DFT results

Formula, Space group, System, Method, Remark, Result
unpassivated Mo(110) surface, -, "reaction OMe* + H* → MeOH (ligand's removal by adsorbed hydrogen; following MeOH → OMe* + H*), 1.12 nm² supercell", transition-state theory on rev-vdW-DF2//r2SCAN+rVV10, not checked against measurements; the products lie above the transition state, base-10 logarithm of the barrier-crossing rate constant in s⁻¹ at 100 °C -10.7; base-10 logarithm of the barrier-crossing rate constant in s⁻¹ at 200 °C -5.5; base-10 logarithm of the barrier-crossing rate constant in s⁻¹ at 300 °C -2.2; base-10 logarithm of the barrier-crossing rate constant in s⁻¹ at 400 °C 0.2
amorphous InGaZnO4 (cooled at 3 K/ps), -, "O atom (bonded to 2 In and 1 Zn; 1.92 Å from the defect) at interstitial H (charge +1; as a hydroxyl; nearest metals Zn at 2.3 Å, In at 2.7 Å, In at 2.7 Å, In at 2.8 Å and Zn at 3.0 Å)", r²SCAN, "not checked against measurements; a learned potential made the glass; without the cell's charged background, about 0.2 eV higher per unit of positive charge; with the core hole its sign may differ", "initial-state ΔBE(O 1s) vs. the O mean in the defect-free film -0.51 eV; O 1s binding energy shift without final-state effects, relative to the same atom in the absence of the defect 0.05 eV"
cubic magnesium monoxide, #225, "oxygen–magnesium divacancy, charge -1, spin 1/2, about C4v symmetry, nucleus: Mg with 5 O at 2.04 to 2.09 Å, with the most spin", HSE, the isotropic part lacks core polarization, ²⁵Mg principal hyperfine coupling constant of smallest magnitude -20.0 MHz; ²⁵Mg principal hyperfine coupling constant of intermediate magnitude -20.0 MHz; largest-magnitude ²⁵Mg A-tensor eigenvalue -26.3 MHz
"3C-SiC:Te (F-43m, 1.56% of C sites, [Te] = 7.6×10²⁰ cm⁻³)", -, "periodically repeated neutral dopants, lattice constants fixed at the undoped r2SCAN values, no SOC", r²SCAN, not checked against measurements, penetration of the Fermi level into the conduction band of the impurity-free host with as many electrons in a uniform positive background 0.644 eV
gaseous FeMe2, -, name: dimethyliron, ωB97X-D3(BJ), -, distance between the central Fe atom and a coordinating C atom 2.035 Å; C–Fe–C angle 173 degrees
a-In–Ga–Zn–O with cation ratio In:Ga:Zn = 1:4:1, -, "O atom (bonded to 1 In and 2 Ga; 2.81 Å from the defect) at interstitial H (charge +1; as a hydroxyl; nearest metals Ga at 2.5 Å, In at 2.7 Å, Ga at 2.8 Å, In at 3.1 Å and Ga at 3.2 Å)", LAK on r2SCAN geometries, such values missed their lab check; a learned potential made the glass, C_Q(¹⁷O) 5.60 MHz
"bismuth-doped Hf₀.₅Zr₀.₅O₂ in the polar Pca2_1 phase, Bi on 18.8% of cation sites with compensating V_O on 4.69% of O sites", -, "mechanically free, single Hf₁₃Zr₁₃Bi₆O₆₁ SQS, monodomain, long axis as 1, polarization as 3, sign of P taken from the fluorite reference", GGA-PBEsol, not checked against measurements; the polar phase is strongly distorted, "d33,f (clamped film, along c) -0.45 pm/V"
elementary step IrCl₂* + H* → IrCl* + HCl* on Ir(111), -, -, optB88-vdW//rev-vdW-DF2, this method puts whole depositions too far uphill; a bond is so stretched that an adsorbate may be little more than its pieces, ΔE of reaction with adsorbates at infinite separation 0.95 eV
Al(CH₃)* + H* → Al* + CH₄* on the Ni(111) surface, -, -, rev-vdW-DF2, this method missed its lab check, activation energy relative to the separately adsorbed reactants 1.90 eV
addition channel of the gas-phase WO₂Cl₂ + SiH₄ reaction leading to WH(O)(SiH₃O)Cl₂, -, -, ωB97X-D3(BJ), -, S(products) − S(reactants) at 298 K and 1 bar -126.2 J/(mol K); vibrational zero-point term in ΔrH 9.2 kJ mol⁻¹
product complex in the VOCl₂ + SiH₃Cl abstraction channel of the gas-phase VOCl₃ + SiH₃ reaction, -, spin doublet, PBE0-D3(BJ)//ωB97X-D3(BJ), not checked against measurements, ΔH_298 with respect to the isolated reactants -206.4 kJ mol⁻¹
amorphous Al₂O₃ with an unpassivated surface, -, "top Al atom (originally bonded to 3 O) carrying 3 Cl and 1 TMEDA (the surface has 3 H on its O atoms; TMEDA = tetramethylethylenediamine), 1.11 nm² supercell", r2SCAN+rVV10, a state may be metastable; one patch of a glass that a learned potential made, QTAIM charge of the Al atom 2.51 e; summed ligand Bader charge -2.47 e; outward movement of the Al atom 2.08 Å; shortest Al–surface bond length 1.81 Å; number of surface bonds retained by the Al atom 1
4H-SiC, P63mc, "Be on Si's site next to interstitial H, on the quasi-cubic site of Si, net spin 1 μB at charge 0 and 0 μB at charge -1, in a metastable form at charge -1", HISS, such values missed their lab check, "Eem for electron capture at q = 0 (vertical, if radiative) 2.41 eV; vertical valence-band-to-defect transition energy, initial charge 0 1.27 eV"
Ruddlesden-Popper Sr2TiO4 with 2 Sn for Ti in 4 formula units, -, "lowest arrangement found, stress-free, space group Cmmm", r2SCAN+rVV10, not checked against measurements; its symmetry isn't settled, max. O displacement from ideal site 0.11 Å
SiH₃N(CH₃)₂* ⟶ SiH₂N(CH₃)₂* + H* at the Si-terminated (011) facet of PtSi (lattice constants b < a < c), -, -, harmonic transition-state theory on r2SCAN+rVV10//rev-vdW-DF2, the same calculation in rev-vdW-DF2 missed its lab check on barriers; DFT didn't follow the whole path, log10 of the forward rate coefficient in s⁻¹ at 200 °C 8.7; log10 of the forward rate coefficient in s⁻¹ at 300 °C 9.3; log10 of the forward rate coefficient in s⁻¹ at 400 °C 9.7; log10 of the backward rate constant in site⁻¹ s⁻¹ at 300 °C and unit coverages -1.1; log10 of the reactive sticking probability at 300 °C 0.0
2H-moly disulfide, -, gadolinium substitutional on molybdenum, r2SCAN+rVV10 with HSE06 band edges, a charge may not be stable; this method missed its lab check, lowest value of q among the stable charge states -3 e
transition state for WCl₅ + cyclo[NHSiH₂NHSiH₂] → W(NHSiH₂NHSiH₂Cl)Cl₄ in the gas phase, -, doublet path; second reactant: a molecular model of a silazane ring of two Si; surface modeled: silicon nitride, ωB97X-D3(BJ), -, distance between the Si and Cl atoms of the bond being made 2.31 Å; BO_Mayer(Si–Cl) of the forming bond 0.64
gaseous AsOF2, -, name: difluorooxoarsenic, ωB97M-V without VV10//ωB97X-D3(BJ), not checked against measurements, rotationally averaged electronic polarisability in the static limit 5.45 Å³
"Si-substituted InAs (F-43m, 3.7% Si occupancy on the As site, 6.6×10²⁰ cm⁻³)", -, "neutral dopants in a periodic supercell, lattice constants fixed at the undoped r2SCAN+rVV10 values, without SOC", TASK on r2SCAN geometries, not checked against measurements, penetration of the Fermi level into the valence band 0.207 eV; height of the conduction-band minimum (CBM) above the Fermi energy 0.847 eV
gas-phase reaction Si(NMe2)3(Me-amd) → Si(NMe2)3 + Me-amd, -, "Me-amd: N,N'-dimethylacetamidinato", a collision-limit estimate on ωB97M-V//PBE0-D3(BJ), not checked against measurements, upper bound on log10(k∞/s⁻¹) at 200 °C -24.8; upper bound on log10(k∞/s⁻¹) at 300 °C -16.7; upper bound on log10(k∞/s⁻¹) at 400 °C -11.1
amorphous In-Ga oxide (In:Ga = 1:5), -, "O atom (bonded to 3 Ga; 2.53 Å from the defect) at an O vacancy (charge 0; the missing O was bonded to 3 Ga; nearest metals Ga at 1.5 Å, Ga at 1.6 Å, Ga at 2.3 Å, In at 3.1 Å and Ga at 3.4 Å)", HSE06 on r2SCAN geometries, such values missed their lab check; a learned potential made the glass, C_Q(¹⁷O) 6.31 MHz
[Ag(C₃H₄N₂)(OH)] in water, -, "linear, singlet, ligand bound by 1 ring N, protonated at ring N; ligand, in any protonation state: imidazole", ωB97M-V/SMD//B3LYP-D4 with no outer waters, -, HOMO energy -9.249 eV; E_LUMO (possibly a diffuse state) 0.822 eV; solvation energy from a continuum solvent model -105.2 kJ mol⁻¹; total dipole μ_tot 14.81 D
EtCp overlayer on the (211) face of rhodium, -, supercell area of 1.07 nm², RPBE//rev-vdW-DF2, "not checked against measurements; a forced packing, past saturation", "integral formation energy per adsorbate at 4.7 nm⁻², CH₄(g)/H₂(g) references 9.09 eV"
atomic Cl adsorbed on Ni/Si-terminated NiSi(111) precovered with 1.9 acac per nm², -, "1.54 nm² cell, acac: acetylacetonate", rev-vdW-DF2, -, "d_min(Cl–Si), adsorbate Cl to surface Si 2.13 Å"